DFT results

The band of the O-H stretch of hydrogen-bonded OH bonded to two Hf (one mode per cell) at the reacting site before the step O-H* + O-MoO2Cl* → (O)2MoO2* + HCl (earlier: MoO2Cl2 binds at O-H and loses Cl as HCl) on hydroxylated m-HfO<sub>2</sub>(001) with 7.6 bridging OH/nm² (simulation cell of 1.1 nm²) was studied in r2SCAN+rVV10 (remark: such values missed their lab check in r2SCAN+rVV10; rough for a hydrogen-bonded group), where its band position with Morse anharmonic correction equals 2708 cm^-1.